## ordered CuS0.5Te0.5 (I-42d)
PBEsol results
density of states within about 0.4 eV of the Fermi level: 0.675 states/eV per atom

## ScPd5Si (scandium palladium silicide) (P4/mmm), neutral Pd vacancy defect (12-fold site), 28-atom cell
r²SCAN+SOC results
density of states within about 0.4 eV of the Fermi level: 0.204 states/eV per atom